- BGaP2 (space group P3m1), -2% [0001] uniaxial strain: PBE strain energy per atom 5.893 meV/atom, uniaxial stress (tension positive) -5.894 GPa
- Au-Zn compound AuZn3 (space group Pm-3m): PBEsol (remark: without LO-TO splitting) ω_max(Γ) 179 1/cm
- ordered Ga0.5Al1.5O3 (space group R-3), -3% [0001] uniaxial strain: PBEsol average volume per atom 9 Å³ per atom
- scandium indium oxide ScInO3 (space group Cc): PBEsol average electron effective mass 0.39 m_e
- niobium oxide Nb2O5 (space group Cmmm): PBE+U computed E_gap 1.6 eV; vs experiment: Nb2O5 (phase not stated): band gap 3.4 eV (n-type)
- GeO8Si2Zr (space group C2): PBEsol average electron effective mass 0.66 m_e
- 2H-Te2W (space group P6_3/mmc): rev-vdW-DF2 (remark: doubtful) harmonic mean of the directional hole effective masses 0.479 m_e
- AlAsBSb (space group P3m1): PBEsol average volume per atom 20 Å³ per atom
- KZnP (space group P63/mmc): GW (G₀W₀@PBEsol) computed E_gap 1.4 eV
- SnO2 (space group I41/amd), on the lattice of TiO2: PBEsol total (electronic + ionic) dielectric constant 10; vs experiment: unstrained SnO2 (P42/mnm): static permittivity 9 (ceramic)
- magnesium cadmium mercury telluride MgCd2HgTe4 (space group Pm): PET-OMat-S (machine-learned potential) (remark: without LO-TO splitting) ω_max(Γ) 237 1/cm
- Al2Ge2O5 (space group P-3m1), in the Ge2Ga2O5 lattice: HSE06 computed E_gap 1.2 eV